DFT results

one Ta atom on free-standing single-layer 1T-PtSe2 with one Pt atom removed; HSE06+rVV10 on r²SCAN+rVV10 geometries (remark: the same calculation in r2SCAN+rVV10 missed its lab check; may not be converged; the atom pulls one of the sheet's from its place); saddle-point energy for passing through, measured from the free-atom limit: -8.64 eV
single Mo atom on freestanding pristine monolayer InSe; HSE06+rVV10 on r²SCAN+rVV10 geometries (remark: the same calculation in r2SCAN+rVV10 missed its lab check; the top is a crossing of two electronic states; the highest hop lies on one face, not in the crossing); saddle-point energy for passing through, measured from the free-atom limit: -0.79 eV
one Sb atom on unsupported monolayer 1H-MoS2 with a 21.8° tilt boundary of pentagon-heptagon pairs, Mo-Mo bonded; rev-vdW-DF2 on r²SCAN+rVV10 geometries (remark: the same calculation in r2SCAN+rVV10 missed its lab check; the saddle is unconfirmed); saddle-point energy for passing through, measured from the free-atom limit: 0.36 eV; saddle-point energy for permeation through the sheet, relative to an adatom on the pristine sheet: 0.85 eV
one Mo atom on substrate-free monolayer 1H-WS2 with an isolated O_S point defect in the top S sublayer; r²SCAN+rVV10 (remark: this method missed its lab check); saddle-point energy for passing through, measured from the free-atom limit: 2.30 eV; relative energy of the pass-through transition state (zero: Mo atom in its bulk): 8.29 eV; saddle-point energy for permeation through the sheet, relative to an adatom on the pristine sheet: 3.11 eV
one Zr atom on free-standing monolayer 1H-MoS2 with two neighbouring empty S columns; r²SCAN+rVV10 (remark: this method missed its lab check); saddle-point energy for passing through, measured from the free-atom limit: -4.40 eV; relative energy of the pass-through transition state (zero: Zr atom in its bulk): 1.56 eV; saddle-point energy for permeation through the sheet, relative to an adatom on the pristine sheet: -1.44 eV
single Nb atom on suspended graphene with a hexavacancy (one C6 ring missing) whose 6 rim atoms are each saturated with one H; r²SCAN+rVV10 (remark: this method missed its lab check; the highest hop lies on one face, not in the crossing); saddle-point energy for passing through, measured from the free-atom limit: -0.75 eV; relative energy of the pass-through transition state (zero: Nb atom in its bulk): 6.01 eV; saddle-point energy for permeation through the sheet, relative to an adatom on the pristine sheet: 0.49 eV
one W atom on substrate-free monolayer 1H-WS2 with an isolated O_S point defect in the top S sublayer; RPBE on r²SCAN+rVV10 geometries (remark: the same calculation in r2SCAN+rVV10 missed its lab check); saddle-point energy for passing through, measured from the free-atom limit: 1.39 eV; saddle-point energy for permeation through the sheet, relative to an adatom on the pristine sheet: 2.20 eV
single Co atom on suspended graphene with a hexavacancy (one C6 ring missing) whose 6 rim atoms are each saturated with one F; HSE06+rVV10 on r²SCAN+rVV10 geometries (remark: the same calculation in r2SCAN+rVV10 missed its lab check); saddle-point energy for passing through, measured from the free-atom limit: 0.36 eV; saddle-point energy for permeation through the sheet, relative to an adatom on the pristine sheet: 0.63 eV
single K atom on S-deficient freestanding monolayer 1H-TaS2, one S atom removed from the top surface; rev-vdW-DF2 (remark: the same calculation in r2SCAN+rVV10 missed its lab check); saddle-point energy for passing through, measured from the free-atom limit: 3.52 eV; relative energy of the pass-through transition state (zero: K atom in its bulk): 4.35 eV; saddle-point energy for permeation through the sheet, relative to an adatom on the pristine sheet: 6.92 eV
Rh adatom on free-standing 1L 1H-MoS2 with a V_Mo + 3V_S defect complex of adjacent sites, cut from the upper face; RPBE on r²SCAN+rVV10 geometries (remark: the same calculation in r2SCAN+rVV10 missed its lab check; the top is a crossing of two electronic states); saddle-point energy for passing through, measured from the free-atom limit: -5.84 eV; saddle-point energy for permeation through the sheet, relative to an adatom on the pristine sheet: -3.49 eV
one gallium atom on an unsupported, defect-free monolayer of 1T-ZrS2; RPBE on r²SCAN+rVV10 geometries (remark: the same calculation in r2SCAN+rVV10 missed its lab check; may not be converged); saddle-point energy for passing through, measured from the free-atom limit: 2.06 eV
one W atom on free-standing graphene with a divacancy whose 4 rim atoms are alternately substituted by N and O; RPBE on r²SCAN+rVV10 geometries (remark: the same calculation in r2SCAN+rVV10 missed its lab check); saddle-point energy for passing through, measured from the free-atom limit: -2.00 eV; saddle-point energy for permeation through the sheet, relative to an adatom on the pristine sheet: -1.95 eV
one zinc atom on an unsupported, defect-free monolayer of 1T-HfSe2; RPBE on r²SCAN+rVV10 geometries (remark: the same calculation in r2SCAN+rVV10 missed its lab check; may not be converged); saddle-point energy for passing through, measured from the free-atom limit: 2.90 eV
single W atom on unsupported monolayer hexagonal BN with a six-atom ring hole passivated by 6 H, one per rim atom; RPBE on r²SCAN+rVV10 geometries (remark: the same calculation in r2SCAN+rVV10 missed its lab check; the top is a crossing of two electronic states); saddle-point energy for passing through, measured from the free-atom limit: 0.21 eV; saddle-point energy for permeation through the sheet, relative to an adatom on the pristine sheet: 0.09 eV
one Nb atom on free-standing monolayer 1H-NbS2 with two S vacancies, one in each face and as close as they can be; RPBE on rev-vdW-DF2 geometries (remark: the same calculation in r2SCAN+rVV10 missed its lab check); saddle-point energy for passing through, measured from the free-atom limit: -4.54 eV; saddle-point energy for permeation through the sheet, relative to an adatom on the pristine sheet: 1.82 eV
one Ir atom on substrate-free monolayer 1H-WS2 with an isolated O_S point defect in the top S sublayer; RPBE on r²SCAN+rVV10 geometries (remark: the same calculation in r2SCAN+rVV10 missed its lab check); saddle-point energy for passing through, measured from the free-atom limit: 2.05 eV; saddle-point energy for permeation through the sheet, relative to an adatom on the pristine sheet: 4.11 eV